Computed values

| Compound | Symmetry | System | Functional | Remark | Formation energy [eV] |
|---|---|---|---|---|---|
| Hf2V2GeSi | P4mm | neutral interstitial vanadium, 24-atom cell, from the pure elements | r2SCAN meta-GGA | - | 5.0 |
| ordered WS0.25Se1.75 | P3m1 | neutral W vacancy (site 2 of 4), 36-atom cell, from the pure elements | PET-OMat-S+D3(BJ) (machine-learned potential) | - | 4.3 |
| europium yttrium selenide EuY2Se4 | I-42d | neutral Y vacancy, 28-atom cell, from the pure elements | PET-OMat-S (machine-learned potential) | - | 4.5 |
| ordered Ga0.5Al0.5P | P3m1 | neutral Al vacancy, 36-atom cell, from the pure elements | SevenNet-0 (machine-learned potential) | - | 3.4 |
| olivine-type MgAl2S4 | - | neutral Mg vacancy, 28-atom cell, from the pure elements | DFT (PBEsol) | - | 5.8 |
| TaSiC2 | R3m | neutral Si vacancy, 28-atom cell, from the pure elements | optB86b-vdW | doubtful: it includes the strain energy of another functional's geometry | 3.6 |
| SnGe4STe4 | Cm | neutral Ge on the Te site (site 1 of 4), 30-atom cell, from the pure elements | DFT (PBE) | - | 1.7 |
| TaWS2Se2 | P-6m2 | neutral S vacancy, 24-atom cell, from the pure elements | DFT (PBEsol) | doubtful: it includes the strain energy of another functional's geometry | 3.9 |
| indium gallium aluminum phosphide In2GaAlP4 | P3m1 | neutral Al on the P site (next to 1 Al and 3 In), 32-atom cell, from the pure elements | PET-OMat-S (machine-learned potential) | - | 2.8 |
| AlWCN | P3m1 | neutral N vacancy, 36-atom cell, from the pure elements | DFT (PBE) | - | 3.2 |
| wurtzite BP | - | neutral Cu interstitial, 36-atom cell, P-rich | MS2 | doubtful: it includes the strain energy of another functional's geometry | 5.3 |
| Zr3CN | R3c | neutral N interstitial, 30-atom cell, from the pure elements | PET-OMat-S (machine-learned potential) | - | -3.3 |
| GeSi11 | P3m1 | neutral Ge interstitial, 36-atom cell, Si-rich | r2SCAN meta-GGA | doubtful: it includes the strain energy of another functional's geometry | 3.3 |
| magnesium zinc oxide Mg5ZnO6 | Cm | neutral O vacancy (site 2 of 6), 36-atom cell, from the pure elements | r2SCAN meta-GGA | doubtful: it includes the strain energy of another functional's geometry | 7.0 |
| intermetallic RuRhGa2 | Fm-3m | neutral Rh vacancy, 32-atom cell, from the pure elements | DFT (PBEsol) | doubtful | 2.0 |
| LuScNi2Sb2 | R3m | neutral Ni vacancy (next to 3 Lu, 4 Sb and 1 Sc), 24-atom cell, from the pure elements | DFT (PBE) | doubtful: it includes the strain energy of another functional's geometry | 0.7 |